Ga16Cd2Ag18Ca9 (space group I4mm), close dopant pair by HSE06 (remark: doubtful: it includes the strain energy of another functional's geometry) → energy change ΔE on forming the pair from isolated defects -0.037 eV
Nb2ZrSnS8 (space group P3m1) by vdW-DF2 → D(E) averaged from about 0.4 eV below to about 0.4 eV above E_F 0.367 states/eV per atom
Ag3Ni2Y3 (space group P-62m) by r2SCAN → D(E) averaged from about 0.4 eV below to about 0.4 eV above E_F 0.605 states/eV per atom
Zn2Au2Sr (space group I4/mmm), (100) face, t_film = 8.4 Å by r2SCAN → nearest-neighbor distance averaged over all atoms 2.725 Å, z_max − z_min of the slab's atomic positions 6.279 Å, minimum distance between any two atoms 2.585 Å